Simulation summary

H diffusion along the Σ3(111)[1-10] symmetric tilt GB in fcc Rh by RPBE (remark: the same calculation in r2SCAN missed its lab check) => ΔE_seg (reference: most stable solute site in bulk Rh, negative = segregation favored) 0.01 eV